First-principles data

Calculations on AgGe₂As₃ (Cc, #9) with r²SCAN + spin-orbit coupling (remark: The undoped crystal's own electrons and holes change the coefficient by 10 μV/K or more up to 10²⁰ per cm³ at 300 K, up to 10²⁰ at 600 K and up to 10²¹ at 900 K, and the second set's often at heavier doping and lower temperature too. Those values, of which some even have their sign reversed, hang on the overlap, and on giving electrons and holes the same relaxation time. r2SCAN can close a real gap. HSE06 gives these bands no gap) yield a undoped conductivity over relaxation time (best conducting, 300 K) of 36 ×10¹⁸ per Ω m s, a undoped conductivity over relaxation time (best conducting, 600 K) of 39 ×10¹⁸ per Ω m s, a undoped conductivity over relaxation time (best conducting, 900 K) of 47 ×10¹⁸ per Ω m s, a undoped conductivity over relaxation time (second, 300 K) of 14 ×10¹⁸ per Ω m s, a undoped conductivity over relaxation time (second, 600 K) of 17 ×10¹⁸ per Ω m s and a undoped conductivity over relaxation time (second, 900 K) of 20 ×10¹⁸ per Ω m s.
Calculations on Cd5OS4 (I-4m2) with r²SCAN + spin-orbit coupling (remark: The undoped crystal's own electrons and holes change the coefficient by 10 μV/K or more up to 10¹⁸ per cm³ at 900 K, and the second set's often at heavier doping and lower temperature too. Those values hang on the gap, and on giving electrons and holes the same relaxation time. r2SCAN usually makes a gap too narrow. HSE06 gives these bands a gap of 1.72 eV) yield a undoped conductivity over relaxation time (a, 900 K) of 0.0076 ×10¹⁸ per Ω m s and a undoped conductivity over relaxation time (c, 900 K) of 0.0076 ×10¹⁸ per Ω m s.
Calculations on strontium zirconium selenide (Pnma, #62) with r²SCAN + spin-orbit coupling (remark: The undoped crystal's own electrons and holes change the coefficient by 10 μV/K or more up to 10¹⁸ per cm³ at 600 K and up to 10¹⁹ at 900 K, and the second set's often at heavier doping and lower temperature too. Those values hang on the gap, and on giving electrons and holes the same relaxation time. r2SCAN usually makes a gap too narrow. HSE06 gives these bands a gap of 0.69 eV) yield a undoped conductivity over relaxation time (300 K) of 0.00097 ×10¹⁸ per Ω m s, a undoped conductivity over relaxation time (600 K) of 0.095 ×10¹⁸ per Ω m s and a undoped conductivity over relaxation time (900 K) of 0.55 ×10¹⁸ per Ω m s.
With HSE06 + spin-orbit coupling, we obtain for Ti₂TlC MAX phase a undoped conductivity over relaxation time (300 K) of 310 ×10¹⁸ per Ω m s, a undoped conductivity over relaxation time (600 K) of 310 ×10¹⁸ per Ω m s and a undoped conductivity over relaxation time (900 K) of 310 ×10¹⁸ per Ω m s.
With r²SCAN + spin-orbit coupling, we obtain for monoclinic copper germanium sulphide (remark: The undoped crystal's own electrons and holes change the coefficient by 10 μV/K or more up to 10¹⁹ per cm³ at 600 K and up to 10¹⁹ at 900 K, and the second set's often at heavier doping and lower temperature too. Those values, of which some even have their sign reversed, hang on the gap, and on giving electrons and holes the same relaxation time. r2SCAN usually makes a gap too narrow. HSE06 gives these bands a gap of 1.20 eV) a undoped conductivity over relaxation time (third, 300 K) of 0.00035 ×10¹⁸ per Ω m s, a undoped conductivity over relaxation time (third, 600 K) of 0.063 ×10¹⁸ per Ω m s and a undoped conductivity over relaxation time (third, 900 K) of 0.41 ×10¹⁸ per Ω m s.
With r²SCAN + spin-orbit coupling, we obtain for gold monosulfide (C2/m, #12) (remark: The undoped crystal's own electrons and holes change the coefficient by 10 μV/K or more up to 10¹⁸ per cm³ at 600 K and up to 10¹⁹ at 900 K, and the second set's often at heavier doping and lower temperature too. Those values, of which some even have their sign reversed, hang on the gap, and on giving electrons and holes the same relaxation time. r2SCAN usually makes a gap too narrow. HSE06 gives these bands a gap of 1.00 eV) a undoped conductivity over relaxation time (300 K) of 7.1e-05 ×10¹⁸ per Ω m s, a undoped conductivity over relaxation time (600 K) of 0.049 ×10¹⁸ per Ω m s and a undoped conductivity over relaxation time (900 K) of 0.56 ×10¹⁸ per Ω m s.
With r²SCAN + spin-orbit coupling, we obtain for ScTaS₄ (P2/m, #10) (remark: The undoped crystal's own electrons and holes change the coefficient by 10 μV/K or more up to 10¹⁸ per cm³ at 300 K, up to 10¹⁹ at 600 K and up to 10²⁰ at 900 K, and the second set's often at heavier doping and lower temperature too. Those values, of which some even have their sign reversed, hang on the gap, and on giving electrons and holes the same relaxation time. r2SCAN usually makes a gap too narrow. HSE06 gives these bands a gap of 0.70 eV) a undoped conductivity over relaxation time (best conducting, 300 K) of 0.020 ×10¹⁸ per Ω m s, a undoped conductivity over relaxation time (best conducting, 600 K) of 1.2 ×10¹⁸ per Ω m s, a undoped conductivity over relaxation time (best conducting, 900 K) of 6.2 ×10¹⁸ per Ω m s, a undoped conductivity over relaxation time (second, 300 K) of 0.011 ×10¹⁸ per Ω m s, a undoped conductivity over relaxation time (second, 600 K) of 0.53 ×10¹⁸ per Ω m s and a undoped conductivity over relaxation time (second, 900 K) of 2.2 ×10¹⁸ per Ω m s.
With r²SCAN + spin-orbit coupling, we obtain for Sr₂Cu₂O₅ (Pbam, #55) (remark: The undoped crystal's own electrons and holes change the coefficient by 10 μV/K or more up to 10²¹ per cm³ at 300 K, up to 10²¹ at 600 K and up to 10²¹ at 900 K, and the second set's often at heavier doping and lower temperature too. Those values, of which some even have their sign reversed, hang on the overlap, and on giving electrons and holes the same relaxation time. r2SCAN can close a real gap. HSE06 gives these bands a gap of 0.29 eV) a undoped conductivity over relaxation time (300 K) of 42 ×10¹⁸ per Ω m s, a undoped conductivity over relaxation time (600 K) of 50 ×10¹⁸ per Ω m s and a undoped conductivity over relaxation time (900 K) of 58 ×10¹⁸ per Ω m s.
Calculations on SnP₄ (P2₁/c, #14) with r²SCAN + spin-orbit coupling (remark: The undoped crystal's own electrons and holes change the coefficient by 10 μV/K or more up to 10²⁰ per cm³ at 300 K, up to 10²⁰ at 600 K and up to 10²¹ at 900 K, and the second set's often at heavier doping and lower temperature too. Those values, of which some even have their sign reversed, hang on the overlap, and on giving electrons and holes the same relaxation time. r2SCAN can close a real gap. HSE06 gives these bands no gap) yield a undoped conductivity over relaxation time (third, 300 K) of 21 ×10¹⁸ per Ω m s, a undoped conductivity over relaxation time (third, 600 K) of 25 ×10¹⁸ per Ω m s and a undoped conductivity over relaxation time (third, 900 K) of 31 ×10¹⁸ per Ω m s.
Calculations on Ba2YInTe5 (Cmc21) with HSE06 + spin-orbit coupling yield a undoped conductivity over relaxation time (a, 600 K) of 8.5e-05 ×10¹⁸ per Ω m s, a undoped conductivity over relaxation time (a, 900 K) of 0.0070 ×10¹⁸ per Ω m s, a undoped conductivity over relaxation time (b, 600 K) of 2.6e-05 ×10¹⁸ per Ω m s, a undoped conductivity over relaxation time (b, 900 K) of 0.0017 ×10¹⁸ per Ω m s, a undoped conductivity over relaxation time (c, 600 K) of 5.1e-05 ×10¹⁸ per Ω m s and a undoped conductivity over relaxation time (c, 900 K) of 0.0039 ×10¹⁸ per Ω m s.
With r²SCAN + spin-orbit coupling, we obtain for palladium(II) selenite (P2₁/m, #11) (remark: The undoped crystal's own electrons and holes change the coefficient by 10 μV/K or more up to 10¹⁸ per cm³ at 900 K, and the second set's often at heavier doping and lower temperature too. Those values hang on the gap, and on giving electrons and holes the same relaxation time. r2SCAN usually makes a gap too narrow. HSE06 gives these bands a gap of 2.80 eV) a undoped conductivity over relaxation time (900 K) of 0.0031 ×10¹⁸ per Ω m s.
With HSE06 + spin-orbit coupling, we obtain for Cu2BeSnTe4 (I-4) a undoped conductivity over relaxation time (a, 300 K) of 2e-05 ×10¹⁸ per Ω m s, a undoped conductivity over relaxation time (a, 600 K) of 0.017 ×10¹⁸ per Ω m s, a undoped conductivity over relaxation time (a, 900 K) of 0.21 ×10¹⁸ per Ω m s, a undoped conductivity over relaxation time (c, 300 K) of 1.8e-05 ×10¹⁸ per Ω m s, a undoped conductivity over relaxation time (c, 600 K) of 0.015 ×10¹⁸ per Ω m s and a undoped conductivity over relaxation time (c, 900 K) of 0.19 ×10¹⁸ per Ω m s.